Task: estimate the PET-OMat-S (machine-learned potential) result for AgKN₂S₆ [R3m, rhombohedral] (remark: doubtful: the cell and its end members may not have kept one structure).
Answer: ΔE_mix vs. R3m KNS₃ and R3m AgNS₃ 24.29 meV per atom